Computed values

When the homogeneous gas-phase protolytic reaction between TiH3F and H2 producing TiH4 and HF is calculated with ωB97X-D3(BJ), the entropy of reaction at 298 K and 1 bar is 9.6 J/(mol K) and the zero-point energy correction to the reaction enthalpy is 4.6 kJ/mol.
When clean monoclinic ZrO2(001) substrate after PH3 adsorption (undissociated, 0.93 molecules/nm²) is calculated with RPBE-D3//r2SCAN+rVV10 (remark: not checked against measurements; the surface is metastable, as it has a lower form), the adsorption energy (negative if bound) is -0.65 eV.
We ran HSE06 on the aluminum-nitrogen pair (Al_Ga–N_i) in wurtzite gallium nitride (global-minimum configuration found for each charge state) (remark: not checked against measurements) and found that its minimum principal component of the elastic dipole tensor for q = 0 (positive = expansive) is 6.5 eV, its intermediate principal elastic dipole component, charge 0 (sign convention: positive = expansive) is 9.9 eV and its largest principal value of the elastic dipole tensor in charge state 0 (positive for lattice expansion) is 16.6 eV.
When Ca migration by the vacancy mechanism in IrO2 (P42/mnm) (on Ir's site, paired with a vacancy of Ir, rich limits set by the pure elements or spontaneous vacancies, ignoring other compounds) is calculated with PBEsol on r2SCAN geometries (remark: the same calculation in r2SCAN missed its lab check; a structure wasn't relaxed in its final electronic state; diffusion in real samples may be far faster), the diffusion activation energy at the equilibrium vacancy concentration under Ir-rich conditions is 7.47 eV and the diffusion activation energy at the equilibrium vacancy concentration under O-rich conditions is 4.81 eV.
We ran PBEsol on HSE06 geometries on F on O's site next to F on O's site in HfO2 (Pca21) (charge -1, spin 1/2, on the O site with 3 Hf at a mean 2.10 Å and the O site with 4 Hf at a mean 2.18 Å, about C1 symmetry, nucleus: Hf with 7 O at 2.03 to 2.27 Å, 5.87 Å from the atom with the most spin) (remark: this charge is never the stable one; the electron may be partly the host's own) and found that its Voronoi spin population of the atom is 0.004 electrons.
We ran r2SCAN on an O atom (bonded to 1 In and 2 Ga; 3.70 Å from the defect) at an O vacancy with one H 2.6 Å away (charge -1; as H on metal; the missing O was bonded to 2 In and 1 Ga; the metals nearest to the vacant site are Ga at 1.6 Å, In at 1.9 Å, In at 2.0 Å, Ga at 3.6 Å and In at 3.7 Å) in a-InGaO (In:Ga = 1:1) (remark: not checked against measurements; a learned potential made the glass; metals trap two of the electrons, and in HSE06 such forms are almost never as stable as charge +1; without the cell's charged background, about 0.2 eV higher per unit of positive charge; with the core hole its sign may differ) and found that its O 1s binding energy shift without final-state effects, relative to the O average in the defect-free film is -0.16 eV and its initial-state O 1s core-level binding energy shift relative to the same atom in the defect-free structure is -0.07 eV.
We ran CCSD(T)//ωB97X-D3(BJ) on the gas-phase dissociative ionization e⁻ + B(OEt)3 → B(OEt)2 + OEt⁺ (rearranged) + 2 e⁻ (remark: not checked against measurements) and found that its thermochemical reaction threshold ΔE(0 K) is 12.16 eV.
We ran RPBE on r2SCAN geometries on Ag on B's site in ZrB2 (P6/mmm) (remark: not checked against measurements; may not be converged with the cell's size) and found that its Ag impurity formation energy, referenced to bulk Ag and bulk B is 5.54 eV.
We ran optB88-vdW//rev-vdW-DF2 on the surface reaction Al(C2H5)3Cl* + ZrCl3* → Al(C2H5)2Cl* + Zr(C2H5)Cl3* on an Al-terminated (110) slab of D0_23 ZrAl3 (remark: the same calculation in rev-vdW-DF2 missed its lab check; the saddle is only one stage's, and another may be higher; DFT didn't follow the whole path) and found that its reaction barrier referenced to the separately adsorbed reactants is 0.27 eV.
We ran HSE06 (partly with r2SCAN force constants) + T-matrix and Boltzmann transport on substitutional manganese on the zinc site in indium gallium zinc oxide (ZnInGaO4) (R3m) (modeled as ordered, 1 x 10^20 defects per cm^3 of charge +3 and 2 unpaired spins, ignoring phonon scattering by free carriers, mean over all directions) (remark: the same calculation in r2SCAN missed its lab check on dopants that give free carriers; leaves out scattering by the defect's spin or reorientation; the real, disordered material conducts heat much less well) and found that its LTC at 300 K with the defect modelled solely by its mass difference ΔM is 24.5 W m-1 K-1.
We ran harmonic transition-state theory on r2SCAN+rVV10//rev-vdW-DF2 on the reaction Ru(dmpd)2* + H* → Ru(dmpd)* + Hdmpd* on Ru(0001) (Hdmpd: 2,4-dimethyl-1,3-pentadiene, dmpd: 2,4-dimethylpentadienyl) (remark: the same calculation in rev-vdW-DF2 missed its lab check on barriers; the path may rise further; the barrier may be far too high, as the path may not begin at the reactant's lowest pose; only an estimate, as no saddle converged) and found that its log10 of the forward rate coefficient in s⁻¹ per surface site at 200 °C, for unit coverages of the reactants is 5.9, its log10 of the forward rate coefficient in s⁻¹ per surface site at 300 °C, for unit coverages of the reactants is 6.9, its log10 of the forward rate coefficient in s⁻¹ per surface site at 400 °C, for unit coverages of the reactants is 7.7 and its base-10 logarithm of the per-site reverse rate constant in s⁻¹ at 300 °C and unit coverages is -16.2.
We ran rev-vdW-DF2 on the band of the in-plane vibration of H bonded to three Rh (the higher in wavenumber of 2 such; one mode per cell) at the reacting site after the step H2O → OH* + H* (H2O dissociates at a bond to H) on bare rhodium (111) substrate (lateral cell size 1.0 nm²) (remark: such values missed their lab check in r2SCAN+rVV10; the product may have lower forms) and found that its harmonic frequency is 761 cm-1.
When Cu migration by the vacancy mechanism in RhAl (Pm-3m) (on Al's site, paired with a vacancy of Al) is calculated with r2SCAN, the copper Bader net charge in the minimum-energy state is 0.14 e, the magnetic moment of the copper atom in the minimum-energy configuration is 0 Bohr magnetons, the defect-induced volume change upon relaxation, lowest-energy state is -7.6 Å³, the shortest Cu–Rh interatomic distance in the most stable configuration is 2.60 Å and the shortest Cu–Al interatomic distance in the most stable configuration is 2.92 Å.
We ran r2SCAN on an O atom (bonded to 1 In and 3 Zn; 2.68 Å from the defect) at an O vacancy holding one H (charge -1; as H on metal; the missing O was bonded to 1 In and 3 Zn; nearest metals Zn at 1.6 Å, Zn at 1.9 Å, In at 2.1 Å, Zn at 2.5 Å and Zn at 3.1 Å) in a-InZnO (In:Zn = 1:5) (remark: such values missed their lab check; a learned potential made the glass; it may ionize in a larger cell; metals trap two of the electrons, and in HSE06 such forms are almost never as stable as charge +1) and found that its NQCC C_Q for ¹⁷O is 2.04 MHz and its quadrupolar asymmetry parameter η_Q is 0.10.
When tetragonal (P42/nmc) HfO2 with Sc on 6.25% of the cation sites and P on 6.25% of the cation sites (stress-free, one quasi-random Hf28Sc2P2O64 cell) is calculated with r2SCAN (remark: not checked against measurements; the tetragonal cell is distorted, and is tetragonal only on average), the pseudocubic lattice parameter, shortest axis is 5.056 Å, the length of the middle pseudocubic axis is 5.080 Å and the max(a_pc, b_pc, c_pc) is 5.183 Å.
We ran r2SCAN+rVV10 on a C atom (in C3H9Si; bonded to 3 H and Si; one of 3 alike) of reacted SiMe3Cl (split into C3H9Si (on O) and Cl (on Al)) on bare amorphous Al2O3 (coverage 0.90 per nm²) (remark: one small patch, and a learned potential made the glass; other products may be lower) and found that its bond length d(C-H) is 1.09 Å, its bond length d(C-Si) is 1.86 Å and its height relative to the topmost heavy atom of the surface before adsorption is 1.9 Å.